Computed values

When Lu₂IrNi₃ in R3̄m is calculated with SevenNet-0 (machine-learned potential), the lowest optical phonon at the zone centre (negative if imaginary) is 54.23 cm⁻¹.